## 3C-SiC, fluorine interstitial defect, charge +1
PBEsol (partly with r2SCAN force constants) + T-matrix results
remark: not checked against measurements; the defect's scattering is probably a little low; a weak resonance can come from the cell's size; from a small supercell, whose images affect the defect strongly; rough, as an atom is too loosely held to be harmonic
resonant phonon-scattering frequency: 2.8 THz